First-principles data

According to r2SCAN+rVV10, Sn in place of Ti at the 180° domain wall on (100) in tetragonal BaTiO3 (with a and b clamped to SrTiO3, charge 0, defect at (0.5, 0.5, 0.5) of the non-polar parent's cell, one defect per 65 Å² of wall) has a minimum bond length at Sn in the minimum-energy configuration at the domain wall of 2.01 angstrom, a net Bader charge of Sn at its preferred position at the wall of 2.57 e, a min. Sn bond length (preferred domain) of 2.01 angstrom and a Bader charge on Sn in the energetically favored domain of 2.57 e.